Calculated properties

tetragonal ZnPdTi2 [#123], -3% biaxial strain in (001), no Poisson relaxation by PBEsol → density of states within about 0.2 eV of the Fermi level 0.961 states/eV per atom, mean Fermi velocity 2.784 10⁵ m/s, energy relative to the unstrained cell 28.31 meV/atom, mean in-plane stress, positive in tension -10.81 GPa
hexagonal ReWS4 [#187] by PBE+D3(BJ) → density of states within about 0.2 eV of the Fermi level 0.593 states/eV per atom